Calculated properties

single Re adatom on α-cristobalite SiO2(101) with 4.9 single silanols per nm², before reaction with the surface
functional: HSE06+D3(BJ)//r²SCAN+rVV10
remark: the same calculation in r2SCAN+rVV10 missed its lab check; rests on an intact structure that is metastable against reacting with the surface
adsorption energy relative to the isolated gas-phase atom (positive = exothermic): 0.44 eV

B4 ZnO, substitutional Mg impurity at the Zn site next to a missing O atom, M_tot = 0 μ_B at q = +2, M_tot = 1 μ_B at q = +1
functional: HSE06
remark: one charge is never the lowest (negative U); the pair isn't bound at some charges; from an extrapolated curve; such barriers missed their lab check, and real ones can be far lower
classical electron capture barrier at charge +2 from the configuration coordinate diagram: 0.08 eV
Marcus activation energy for electron capture by the defect in charge state +2: 0.10 eV
Marcus activation energy for hole capture by the defect in charge state +1: 0.16 eV

an N dangling bond (backed by three Ga) with added H near the interface of HfO2 on GaN(0001), 1.3 Å into the GaN from interface 2, the N face, (000-1), of GaN against HfO2
functional: HSE06
remark: one site in one model; a lower structure may be missing; not checked against measurements
binding energy of H relative to a free H atom (positive if bound), charge state 0 before and after binding: 4.60 eV
binding energy with respect to free atomic hydrogen (positive if favorable) for a Fermi level at the GaN valence band edge: 4.60 eV
E_bind(H) (isolated-atom reference, exothermic positive, E_F at midgap of GaN): 4.14 eV
E_b vs. free H atom (E_F = E_c of GaN, > 0 if bound): 2.53 eV

MoP (P-6m2, No. 187), Be diffusion via vacancies, replacing phosphorus, with a phosphorus-site vacancy as its partner
functional: RPBE on r²SCAN geometries
remark: the same calculation in r2SCAN missed its lab check
activation energy for diffusion with a frozen-in vacancy concentration: 2.00 eV